First-principles data

Calculations on TaPtS₂Te₂ (P3m1) with LDA yield a density of states within about 0.2 eV of the Fermi level of 0.556 states/eV per atom. With optB86b-vdW+SOC, we obtain for Co₄NbGe₃ (I4/mmm) a density of states within about 0.2 eV of the Fermi level of 0.769 states/eV per atom, a largest spin moment on one atom of 0.568 μB and a largest orbital moment on one atom, in size of 0.020 μB. With r2SCAN, we obtain for Mn3AsCl2Br (Pm) (-1.5% biaxial strain in the (010) plane) a density of states within about 0.2 eV of the Fermi level of 0.453 states/eV per atom, a spin polarisation near the Fermi level of -77.81 % and a largest spin moment on one atom of 4.454 μB. Calculations on VZrBaSrO₆ (F4̄3m) with vdW-DF-C09 yield a density of states within about 0.2 eV of the Fermi level of 0.326 states/eV per atom, a spin polarisation near the Fermi level of 90.50 % and a largest spin moment on one atom of 0.881 μB.